First-principles data

* orthorhombic Ta4ReMo2Ir [Pmmm, No. 47]: DFT (r2SCAN) mean separation ⟨d⟩ between rhenium and its 8 closest neighbors 2.758 Å
* monoclinic Ta2Re5 [C2/m, No. 12]: DFT (r2SCAN) mean separation ⟨d⟩ between rhenium and its 8 closest neighbors 2.730 Å